DFT results

| crystal | symmetry | case | method | result |
|---|---|---|---|---|
| monoclinic hafnium dioxide | - | complex formed by Hf-site Y and Hf-site Y (Y_Hf–Y_Hf) | DFT (r2SCAN) | relative energy of the most stable configuration found at 4.54 Å separation (q = -2, closest pair set to zero) -0.06 eV |
| cubic gallium(III) arsenide | - | complex formed by As-site Se and As-site Te (Se_As–Te_As) | DFT (r2SCAN) | relative energy of the most stable configuration found at 5.67 Å separation (q = +2, closest pair set to zero) -0.08 eV |
| wurtzite GaN | P63mc | In on Ga's site next to In on Ga's site | DFT (r2SCAN) | relative energy of the most stable configuration found at 4.5 Å separation (q = 0, closest pair set to zero) -0.07 eV |
| monoclinic zirconium oxide | P21/c | complex formed by Zr-site Ge and a vacant O site (Ge_Zr–Va_O) | DFT (r2SCAN) | relative energy of the most stable configuration found at 3.61 Å separation (q = +2, closest pair set to zero) 0.85 eV; relative energy of the most stable configuration found at 3.75 Å separation (q = +2, closest pair set to zero) 0.84 eV; relative energy of the most stable configuration found at 3.96 Å separation (q = +2, closest pair set to zero) 0.70 eV; relative energy of the most stable configuration found at 4.31 Å separation (q = +2, closest pair set to zero) 0.63 eV; relative energy of the most stable configuration found at 4.57 Å separation (q = +2, closest pair set to zero) 0.78 eV; relative energy of the most stable configuration found at 4.81 Å separation (q = +2, closest pair set to zero) 0.76 eV |